* Sc8C3Se3O [R-3m], N incorporated on the C sublattice, sublattice concentration 1/6: r2SCAN meta-GGA density of states within about 0.4 eV of the Fermi energy 0.373 states/eV per atom
* CaSn2 [R-3m]: DFT (PBEsol) density of states within about 0.4 eV of the Fermi energy 0.228 states/eV per atom, Voigt–Reuss–Hill shear modulus 22.04 GPa, Hill Young's modulus E_H 55.95 GPa, elastic stiffness constant C11 73.12 GPa, elastic stiffness constant C12 29.69 GPa, elastic stiffness constant C13 27.87 GPa
* GeSeTe [P3m1], 2D sheet, 4L: DFT-LDA (remark: doubtful) workfunction 5.23 eV
* Sr2CaPt6PdB2 [C2/m], Cu substituting for Pt, 1 in 18: r2SCAN meta-GGA energy of substitution 1.23 eV
* (001) HfVO4 surface [P2_1/c], thickness t = 14.6 Å: r2SCAN meta-GGA mean NN distance 1.895 angstrom, extent of the slab's atomic coordinates along the surface normal 14.42 angstrom, separation of the closest pair of atoms 1.693 angstrom
* Cd2HgS2Se [Cmc2_1], Al incorporated on the Hg sublattice, sublattice concentration 1/6: PET-OMat-S (machine-learned potential) energy of substitution -1.59 eV
* Ba4Na4Se3SF4 [I4mm]: PET-MAD-S 1.6 (machine-learned potential) bulk elastic modulus 39 GPa
* NaCl-type ScSe, Cl incorporated on the Se sublattice, sublattice concentration 1/16: DFT (PBEsol) energy of substitution 0.94 eV
* ScZrBi [P4/nmm], (100) surface, 10.6 Å film: HSE06 hybrid DFT (remark: doubtful: it includes the strain energy of another functional's geometry) γ_surf 1.26 J/m²
* Ta3Pt [Pm-3n], neutral Pt vacancy, 32-atom cell: r²SCAN+D3(BJ)-ATM density of states within about 0.4 eV of the Fermi energy 0.884 states/eV per atom
* ReSeTe [P-1]: rVV10 (remark: doubtful) electron effective mass m* 1.90 m_e
* (010) Rb2CuVS4 surface [Fddd], thickness t = 13.2 Å: r2SCAN meta-GGA electron affinity 3.52 eV
* Y2TaNbSe8 [C2]: r2SCAN meta-GGA average distance between Nb and its 6 nearest neighbours 2.602 angstrom, average distance between Ta and its 6 nearest neighbours 2.589 angstrom
* Co2WSi2 [Fmmm]: r2SCAN meta-GGA bulk elastic modulus 246 GPa
* (110) TaWN2 surface [Cmc2_1], thickness t = 8.1 Å: r2SCAN meta-GGA γ_surf 2.32 J/m²
* (101) TaRh surface [P4/mmm], thickness t = 13.7 Å: r2SCAN meta-GGA density of states within about 0.2 eV of the Fermi energy 0.635 states/eV per atom
* Sr2TaNbO6 [P4/mmm], neutral Ta interstitial, 30-atom cell: OFR2 density of states within about 0.4 eV of the Fermi energy 0.277 states/eV per atom
* In2Ga6As5Sb3 [P3m1], Se incorporated on the Sb sublattice (next to 1 Ga and 3 In), sublattice concentration 1/9: r²SCAN+D3(BJ)-ATM energy of substitution -0.83 eV
* scheelite ZrGeO4, Ni incorporated on the Ge sublattice, sublattice concentration 1/4: GW (G₀W₀@r²SCAN) (remark: doubtful: the run may have ended in a false, metastable or unconverged electronic or spin state) computed max. energy gap near E_F 2.746 eV
* Os2SiGe [P2_1]: HSE06 hybrid DFT mass density 14.27 g/cm³, mean NN distance 2.397 angstrom, length of lattice vector a 4.808 angstrom, b lattice parameter 4.820 angstrom, unit-cell edge length c 4.831 angstrom, β (conventional cell) 91.13 deg
* Nb5Mo4Co [P4/mmm]: DFT (PBEsol) elastic stiffness constant C33 394.6 GPa, elastic stiffness constant C44 53.90 GPa, Hill-averaged Poisson ratio 0.347, isotropic aggregate V_P 5.907 km s⁻¹, polycrystalline shear wave velocity 2.860 km s⁻¹, Θ_D (elastic) 381.0 K
* (010) HfNiGe surface [Pnma], thickness t = 5.7 Å: DFT-LDA density of states within about 0.2 eV of the Fermi energy 0.909 states/eV per atom
* wurtzite-derived Zn3MoN4, Ga incorporated on the Zn sublattice (site 2 of 2), sublattice concentration 1/12: DFT-LDA (remark: doubtful) total spin moment per cell 0.424 μB, largest local magnetic moment (spin contribution) 0.080 μB
* TeSe2, Bi incorporated on the Te sublattice in a sheet, sublattice concentration 1/12: WC total spin moment per cell 1 μB, largest local magnetic moment (spin contribution) 0.775 μB
* (10-10) La2AsTe surface [R-3m], thickness t = 11.4 Å: optB88-vdW (remark: doubtful: it includes the strain energy of another functional's geometry) γ_surf 1.25 J/m²
* CdZn2STeSe [I2_12_12_1]: Stillinger-Weber (force field) atomic volume 23.8 Å3/atom
* Mn2V3O8 [C2/m], neutral Mn-on-V antisite (site 1 of 2), 26-atom cell: r2SCAN meta-GGA spin polarisation in the vicinity of the Fermi level 98.70 %, total spin moment per cell 28 μB, largest local magnetic moment (spin contribution) 4.242 μB
* Ge2N2O [Cmc21], Br substituting for N, 1 in 16: rev-vdW-DF2 (remark: doubtful: it includes the strain energy of another functional's geometry) energy of substitution 3.34 eV
* (0001) Ta5Mo2 surface [R-3m], thickness t = 6.5 Å: DFT-LDA workfunction 3.88 eV
* Sc2InAl2N5 [Imm2]: DFT (PBEsol) hole effective mass (harmonic mean over directions) 0.505 m_e
* (001) HfS2 surface [Fd-3m], thickness t = 5.1 Å: HLE17 electron affinity 5.58 eV
* (001) RuRh5Al6 surface [Immm], thickness t = 18.9 Å: optB88-vdW workfunction 4.72 eV